First-principles data

[DFT (r2SCAN)] trirutile Cr2WO6: formation enthalpy = -2.4 eV atom⁻¹